Compound; Symmetry; Case; Functional; Remark; Energy relative to the solution obtained from ferromagnetic initial spins [meV per V atom]
PbVO3; No. 99; AFM stacking of FM (001) layers; optB86b-vdW; doubtful: it includes the strain energy of another functional's geometry; 15.84
V2TaNbO8; No. 6; without spin polarization; r2SCAN+rVV10; doubtful: it includes the strain energy of another functional's geometry; 681.6
V3InO6; No. 146; without spin polarization; DFT (PBE); -; 103.2
W2V2Se3Te5; No. 156; AFM stacking of FM (0001) layers; DFT (PBE); doubtful: it includes the strain energy of another functional's geometry; 0.23
VTaO4; No. 119; without spin polarization; DFT (r2SCAN); doubtful: it includes the strain energy of another functional's geometry; 1076
VAlO3; No. 161; without spin polarization; DFT (r2SCAN); doubtful: it includes the strain energy of another functional's geometry; 1187
ZrVPt2Si2; No. 31; AFM stacking of FM (001) layers; LAK; doubtful: it includes the strain energy of another functional's geometry; -0.36
V3Al; Pm-3n; spins alternating (111) planes; DFT (PBEsol); doubtful: it includes the strain energy of another functional's geometry; -5.34
HfV2O6; No. 21; without spin polarization; DFT (LDA); doubtful: it includes the strain energy of another functional's geometry; 23.47
LiLaVAs2; No. 47; AFM stacking of FM (010) layers; WC; doubtful: it includes the strain energy of another functional's geometry; -182.7
V3S4; No. 12; AFM stacking of FM (010) layers; r2SCAN+rVV10; doubtful: it includes the strain energy of another functional's geometry; -62.35
trirutile Ta2VO6; -; without spin polarization; BLYP; doubtful: it includes the strain energy of another functional's geometry; 773.5
V2CN; P-3m1; no spin; DFT (LDA); doubtful: it includes the strain energy of another functional's geometry; 0.07
SbVS4; No. 187; AFM stacking of FM (10-10) layers; DFT (LDA); doubtful: it includes the strain energy of another functional's geometry; -34.83
VO2(R); -; AFM stacking of FM (101) layers; LDA+U; doubtful: it includes the strain energy of another functional's geometry; -274.4
VSiC2; No. 156; without spin polarization; DFT (PBEsol); doubtful: it includes the strain energy of another functional's geometry; 2.44
BaVO2S; No. 25; without spin polarization; r2SCAN+rVV10; doubtful: it includes the strain energy of another functional's geometry; 234.4
hexagonal BaVSe3; -; without spin polarization; MS2; doubtful: it includes the strain energy of another functional's geometry; 296.1
spinel Mg2VO4; -; without spin polarization; DFT (r2SCAN); -; 451.0
HfVO4; No. 7; AFM stacking of FM (001) layers; DFT (r2SCAN); doubtful: it includes the strain energy of another functional's geometry; -7.40
perovskite SrVO3; -; without spin polarization; PW91; doubtful: it includes the strain energy of another functional's geometry; 13.91
LiVF5; C2/c; no spin; DFT (PBEsol); -; 226.7
V6GaSn; No. 200; AFM stacking of FM (111) layers; SCAN; doubtful: it includes the strain energy of another functional's geometry; 2.62
WVO4; No. 65; without spin polarization; DFT (PBE); doubtful; 134.7
VSnS4; P3m1; no spin; DFT (LDA); -; 72.20
VSeO4; P21/c; no spin; DFT (r2SCAN); -; 380.5
HfNbV2O8; P2; no spin; optB86b-vdW; doubtful: it includes the strain energy of another functional's geometry; 317.5
Li2VSe2; No. 115; without spin polarization; LAK; doubtful: it includes the strain energy of another functional's geometry; 1572
LaYV2O6; No. 164; without spin polarization; DFT (PBE); doubtful: it includes the strain energy of another functional's geometry; 407.3
CaVS3; No. 99; AFM stacking of FM (001) layers; DFT (PBE); doubtful; 18.06
Tl2VCS; No. 187; without spin polarization; DFT (PBE); doubtful: it includes the strain energy of another functional's geometry; 29.35
alpha-VSO5; P4/n; spins alternating (100) planes; DFT (PBE); doubtful: it includes the strain energy of another functional's geometry; -0.03